Calculated properties

| compound | case | functional | remark | decadic logarithm of the forward rate coefficient in s⁻¹ at 200 °C | decadic logarithm of the forward rate coefficient in s⁻¹ at 300 °C | decadic logarithm of the forward rate coefficient in s⁻¹ at 400 °C |
|---|---|---|---|---|---|---|
| the reaction Ir(CH2CHCH2)3* → Ir(CH2CHCH2)2(CH2CHCH)* + H* on Ir(111) precovered with 7.4 O per nm² | 1.61 nm² cell | harmonic transition-state theory on RPBE//rev-vdW-DF2 | the barrier may be too low, as DFT didn't follow the whole path; may be too fast, as any rise to the separated fragments isn't counted; the reactant is unbound in this method, so this means little | 3.5 | 5.2 | 6.4 |